HSE06 predicts that ruthenium in an interstitial position (Ru_i) in rhombohedral TiBaO3 (using elemental reference phases for the atomic chemical potentials) (remark: a lower state may be missing; a hybrid suits this metal reservoir poorly; not checked against measurements) has an E_f(q = +1, EF = E_VBM) of 2.29 eV and an E_f(q = 0, EF = E_VBM) of 5.61 eV.